First-principles data

vdW-DF-cx predicts that a trigonal SrSi2(11-20) slab (P-3m1, no. 164) (thickness t = 7.9 Å) has a work function Φ of 3.27 eV.